- (010)-oriented Fe$_2$CoNi surface [Cm], 7.5 Å slab: r²SCAN+rVV10 density of states N(E) averaged over approximately E$_F$ ± 0.2 eV 0.704 states/eV per atom, spin polarisation of the electronic states near the Fermi level -53.40 %, largest single-site spin moment (m$_{max}$) 3.147 μB
- W2Mo2S7Te [P1], As substituting for S (site 7 of 7), 1 in 14: DFT (PBE) (remark: doubtful: it includes the strain energy of another functional's geometry) substitution energy E$_{sub}$ 1.75 eV
- PbGeO$_4$, thin film exposing the (010) face, thickness ≈ 10 Å, indexed as {110} in the underlying tetragonal cell: rev-vdW-DF2 (remark: doubtful: the gap is so narrow that the bands may be crossed or inverted) calculated E$_g$^dir 0.086 eV
- CaPbB4C4 [I422]: HSEsol calculated largest spacing between adjacent energy levels near the Fermi level 0.767 eV, calculated highest occupied to lowest unoccupied eigenvalue gap 0.767 eV